TlCo(SO4)2 [C2/m, monoclinic] by r2SCAN+U => a-axis electron effective mass 3.2 m₀, conduction-band effective mass along b 6.4 m₀
Cs2TaSI5 [I4mm, tetragonal] by r2SCAN+rVV10 => in-plane electron effective mass m*ab 0.70 m₀, electron effective mass along the c axis 19 m₀